| Compound | Space group | System | Functional | Remark | Result |
|---|---|---|---|---|---|
| gas-phase reaction PdCl2 → PdCl + Cl | - | - | ωB97M-V//PBE0-D3(BJ) | not checked against measurements; spin-orbit coupling is treated only roughly | BDE_298 198.7 kJ/mol; Gibbs free energy change of the reaction at 298 K and 1 bar 161 kJ/mol; Gibbs free energy change of the reaction at 500 K and 1 bar 134 kJ/mol; Gibbs free energy change of the reaction at 700 K and 1 bar 108 kJ/mol |
| bare a-InGaZnO4 | - | surface O atom (bonded to 2 Ga, and to In of the adsorbate; 0.4 Å below the adsorbate-free surface's top heavy atom) beside intact adsorbed InEt3, coverage 0.86 × 10¹⁴ cm⁻² | HSE06 ΔSCF on r²SCAN+rVV10 geometries | its lab check passed, but had no case like this; one small patch, and a learned potential made the glass; at best metastable, as a reacted form is lower | EB(O 1s) (adsorbate-free surface E_vac = 0, calibrated to one experimental line) 536.46 eV; O 1s core-level shift with respect to the substrate line 0.41 eV |
| Au_6 on clean Ge(100)-p(2×2) with buckled dimers | - | lowest-energy flat-lying configuration | r²SCAN+rVV10 | - | shortest Au-Au distance in the cluster 2.68 Å; shortest interatomic distance to Ge in the surface 2.42 Å; net atomic charge summed over the cluster, Bader method -1.22 e; Hirshfeld net spin population N↑ − N↓ of the cluster 0.0 Bohr magnetons; metal–support adhesion energy of the whole cluster, with the free cluster held in its adsorbed shape (positive if bound) 9.83 eV |
| 3C-silicon carbide | - | O at the C position, 1 × 10²⁰ cm⁻³ defects in the +1 charge state, 1 unpaired electron each, excluding scattering by free carriers | r²SCAN + T-matrix and Boltzmann transport | this method missed its lab check on dopants that give free carriers; the defect's scattering is probably a little low; leaves out scattering by the defect's spin or reorientation | κL (300 K, defect IFC perturbation only) 253 W m⁻¹ K⁻¹ |
| tetragonal copper dialuminide (CuAl2) | No. 140 | Ta diffusion by exchange with a vacancy, replacing aluminum, with an aluminum-site vacancy as its partner | r²SCAN | - | q_Bader(Ta) at the transition state 0.37 e; local magnetic moment on Ta in the transition state 0.0 Bohr magnetons; relaxation volume at the saddle point -4.9 Å3; minimum Ta-Cu distance at the transition state 2.51 Å; minimum Ta-Al distance at the transition state 2.78 Å |
| standard-density a-SiO2 network prepared by the bond-switch technique | - | one H2 molecule, diffusion bottleneck in a single cell, its center 2.53 Å from the closest atom of the guest-free glass, closest contact d(H–O) = 2.58 Å | r²SCAN+rVV10 | the glass is a bond-switching model | length of the diffusive jump over the energy barrier 2.5 Å; maximum net displacement of a glass atom in the jump over the barrier 0.1 Å; ETS − E(shallower site) for that single hop at coarser settings 0.03 eV; hopping barrier for that one jump from its deeper minimum, using coarser settings 0.10 eV |
| tungsten adatom on ruthenium (10-10) | - | - | transition-state theory on RPBE with PBEsol's prefactor | the same calculation in r2SCAN+rVV10 missed its lab check on barriers; the program warned about an electronic state; the slab's magnetism may be an artefact | jump rate per path along the easiest diffusion direction at 25 °C 67000 s⁻¹; jump rate per path along the easiest diffusion direction at 100 °C 2.3e+06 s⁻¹; jump rate per path along the easiest diffusion direction at 250 °C 1.3e+08 s⁻¹; jump rate per path along the easiest diffusion direction at 400 °C 1.2e+09 s⁻¹ |
| wurtzite-type Al0.67Sc0.33N with gallium substituted on 25% of the cation sites | - | zero stress, one Al20Sc16Ga12N48 special quasirandom structure (SQS), single-domain | HSE06 | the same calculation in r2SCAN+rVV10 missed its lab check | piezoelectric charge constant d33 17.1 pm/V; piezoelectric charge constant d31 -6.3 pm/V; piezoelectric charge constant d15 -2.6 pm/V; effective piezoelectric coefficient d33,f of a clamped film along c 9.72 pm/V |
| adsorption system of SOCl2 on hydroxylated HfO2(-111) (monoclinic phase), 2.3 terminal and 2.3 bridging OH nm^-2 | - | intact molecule, surface coverage 0.76 nm^-2 | r²SCAN+rVV10 | partly dissociated, with a bond stretched by over 18%; at best metastable, as a reacted form is lower in r2SCAN+rVV10 | surface distortion energy 2.53 eV; ΔE_def of the adsorbate 1.95 eV; interaction energy of the strained adsorbate and surface in the distortion/interaction analysis -6.02 eV; nonlocal dispersion component of E_ads -0.45 eV; ZPE change on adsorption 0.06 eV; highest normal-mode wavenumber of the adsorbate in the harmonic approximation 1223 cm^-1 |
| clean Mo(110) surface | - | F atom (bonded to 3 Mo of the surface; one of 2 alike) of reacted XeF2 (split into Xe (on Mo) and 2 × F (on Mo)), coverage 0.89 × 10¹⁴ cm⁻² | r²SCAN+rVV10 | other products may be lower | smallest r(F–Mo) to a substrate atom 2.13 Å; longest F–Mo(surf) bond length 2.33 Å; height z (z = 0 at the top heavy atom of the adsorbate-free surface) 1.5 Å |
| diamond cubic silicon | No. 227 | S on a lattice site next to Sn on a lattice site, M_tot = 0 μ_B at q = +2, M_tot = 1 μ_B at q = +1 | DD-r²SCAN | such values missed their lab check | vertical emission energy for radiative capture of an electron by the defect in charge state +2 0.57 eV; vertical photoionization energy for electron emission from charge state +1 0.65 eV; Eem for hole capture at q = +1 (vertical, if radiative) 0.50 eV; E_opt (vertical), hole photoionization to the valence band from charge +2 0.58 eV |
| amorphous In-Ga-Zn oxide (In:Ga:Zn = 5:1:3) | - | O atom (neighbours Zn at 1.95 Å (which has 4 O), Zn at 1.96 Å (4 O), Zn at 2.04 Å (5 O), In at 2.32 Å (5 O); 3.3 Å from the defect) at an O vacancy (charge +1; the missing O was bonded to 2 In, 1 Ga and 1 Zn; nearest metals In at 2.1 Å, Zn at 2.3 Å, In at 2.6 Å, In at 3.2 Å and Ga at 3.2 Å) | LAK on r²SCAN geometries | a learned potential made the glass; it may ionize in a larger cell; this form is never the stable one in HSE06 | s-orbital spin population in the atom's PAW sphere 0.008 electrons; p contribution to the atom's net spin in its projector augmented-wave (PAW) sphere 0.068 electrons |
| cubic Al-Lu compound Al3Lu | No. 221 | randomly distributed Lu vacancies, Lu-site fraction 23%, overall site fraction 5.8/100 | r²SCAN on PBEsol geometries | - | rough proportion of the projected density of states (PDOS) at the Fermi energy due to lutetium 60 %; rough proportion of the projected density of states (PDOS) at the Fermi energy due to aluminum 40 % |
| bare Cu(111) | - | reaction Hf(NMe2)4 → Hf(NMe2)3* + NMe2* (Hf(NMe2)4 = tetrakis(dimethylamido)hafnium) at a full inhibitor layer of HCOOH (bound by HCOOH → CHO2* + ½ H2; 6.7 per nm²), 1.48 nm² cell | rev-vdW-DF2//r²SCAN+rVV10 | not checked against measurements; a lower path may exist; the inhibitors move aside, over an unknown barrier | TS energy relative to separated reactants -0.06 eV; transition-state energy relative to the adsorbed state 0.76 eV |
| clean bixbyite In2O3(111) surface | - | etch step HF(g) → F (on 2 In) + H (on 1 O) (HF splitting its H-F bond, starting over In and O), 1.78 nm² supercell | r²SCAN+rVV10 | - | vacuum-referenced highest occupied eigenvalue of the slab prior to the step -6.52 eV; slab LUMO energy vs. vacuum before the reaction step -5.14 eV; out-of-plane dipole change per cell with the reaction products still adsorbed (relative to the surface before reaction, positive outwards) 0.13 e Å |
| amorphous oxide with a metal composition of In:Ga:Zn = 3:1:2 | - | O atom (bonded to 2 In and 2 Zn at 2.01 to 2.23 Å), undefected host, quenched structure no. 7 | LAK on r²SCAN geometries | such values missed their lab check; a learned potential made the glass | ¹⁷O quadrupole coupling constant (C_Q) 1.51 MHz |
| amorphous oxide with a metal composition of In:Ga:Zn = 1:1:2 | - | O atom (bonded to 4 In; 2.95 Å from the defect) at an O vacancy holding one H (charge -1; as H on metal; the missing O was bonded to 2 In and 2 Zn; nearest metals In at 1.7 Å, Zn at 1.9 Å, Zn at 2.0 Å, Zn at 2.6 Å and Zn at 3.3 Å) | r²SCAN | not checked against measurements; a learned potential made the glass; it may ionize in a larger cell; metals trap two of the electrons, and in HSE06 such forms are almost never as stable as charge +1; includes a lasting rearrangement of the glass; without the cell's charged background, about 0.2 eV higher per unit of positive charge; with the core hole its sign may differ | initial-state O 1s binding energy relative to the average for oxygen in the defect-free film 0.02 eV; initial-state ΔBE(O 1s) vs. the same atom without the defect -0.11 eV |
| wurtzite-structure (B4) CoO(0001) with 5.7 bridging OH per nm², standing in for the native oxide of cobalt | - | reaction MoCl5 → MoCl4* + Cl* at a full inhibitor layer of acetic acid (bound by AcOH + OH* → C2H3O2* + H2O; 5.7 per nm²), 1.40 nm² surface unit cell | r²SCAN+rVV10 | not checked against measurements; a surface atom is drawn up, over an unknown barrier | ΔE_rxn (separated reactants → adsorbed products) -1.08 eV |
| gas-phase abstraction from Ni(dmap)2 by atomic H to form Ni(CH3N(CH3)CH2C(CH3)O)(dmap) and H2 | - | dmap: 1-dimethylamino-2-propoxide | transition-state theory with Eckart tunneling on PW6B95-D3(BJ)//ωB97X-D3(BJ) | not checked against measurements | log₁₀ of the rate coefficient in cm³ molecule⁻¹ s⁻¹ at 100 °C in the high-pressure limit -9.9; log₁₀ of the rate coefficient in cm³ molecule⁻¹ s⁻¹ at 200 °C in the high-pressure limit -9.9; log₁₀ of the rate coefficient in cm³ molecule⁻¹ s⁻¹ at 300 °C in the high-pressure limit -9.9; log₁₀ of the rate coefficient in cm³ molecule⁻¹ s⁻¹ at 400 °C in the high-pressure limit -9.9 |
| BH3 bound to hydroxylated monoclinic ZrO2(-111), areal density of bridging OH 4.5/nm² | - | intact molecule, surface coverage 0.75 nm^-2 | RPBE-D3//r²SCAN+rVV10 | not checked against measurements; a bond of the surface opens | adsorption energy per half B2H6 molecule consumed, free B2H6 as reference -0.85 eV |
| Mo vacancy in a stack of amorphous Al2O3 between Mo(110) electrodes with 6.2 more O per nm² | - | 4.4 angstrom beneath interface no. 1 within the electrode, bonding partners 14 Mo, 8.9×10¹³ per square centimetre | HSE06 | one site in one model; only its sign was checked against measurements | electron injection barrier shift (positive = EWF increase) 0.01 eV |
| amorphous oxide with a metal composition of In:Ga:Zn = 2:3:1 | - | O atom (bonded to 2 In and 1 Ga; 3.59 Å from the defect) at an O vacancy holding two H (charge +2; as one H on metal and a hydroxyl; the missing O was bonded to 2 In, 1 Ga and 1 Zn; nearest metals Ga at 1.8 Å, In at 2.2 Å, Zn at 2.5 Å, In at 2.5 Å and In at 3.6 Å) | r²SCAN | not checked against measurements; a learned potential made the glass; without the cell's charged background, about 0.2 eV higher per unit of positive charge; with the core hole its sign may differ | initial-state O 1s binding energy relative to the average for oxygen in the defect-free film 0.24 eV; initial-state ΔBE(O 1s) vs. the same atom without the defect 0.18 eV |
| rock-salt HfN | Fm-3m | - | rev-vdW-DF2 | - | nearest-neighbour Hf-Hf distance 3.203 Å; shortest hafnium-nitrogen distance 2.265 Å; nearest-neighbour N-N distance 3.203 Å |
| gaseous SiClBrI | - | name: bromochloroiodosilyl radical | binary-encounter-Bethe (BEB) theory on Hartree-Fock orbitals with an ωB97M-V threshold | not checked against measurements | maximum total ionisation cross section by electron impact 14.8 Å²; incident electron energy at maximum ionization cross section 60 eV |